ALD surface step Ir(CH₂CHCH₂)₃* + H* → Ir(CH₂CHCH₂)₂* + CH₃CHCH₂* on Ir(211) with 5.5 nm⁻² of preadsorbed H, cell cross-section 1.82 nm^2; harmonic transition-state theory on rev-vdW-DF2 (remark: this method missed its lab check on clean surfaces' barriers; only an estimate, as no saddle converged; may be too fast, as any rise to the separated fragments isn't counted); log10 of the forward rate constant in s⁻¹ (200 °C, per site at unit coverages) 1.9; log10 of the forward rate constant in s⁻¹ (300 °C, per site at unit coverages) 3.8; log10 of the forward rate constant in s⁻¹ (400 °C, per site at unit coverages) 5.1
dissociation of adsorbed Si₂H₆ into 2 adsorbed SiH₃ on Ru(0001) at an acac precoverage of 1.9 nm⁻², 1.59 nm² cell, acac: acetylacetonate; harmonic transition-state theory on optB88-vdW//rev-vdW-DF2 (remark: the same calculation in rev-vdW-DF2 missed its lab check on clean surfaces' barriers; an adsorbate has partly split; it may split as it lands; the barrier may be too high, as the path starts above the reactants' lowest state; an earlier saddle may be higher); log10 of the forward rate constant in s⁻¹ (200 °C) 3.2; log10 of the forward rate constant in s⁻¹ (300 °C) 4.9; log10 of the forward rate constant in s⁻¹ (400 °C) 6.0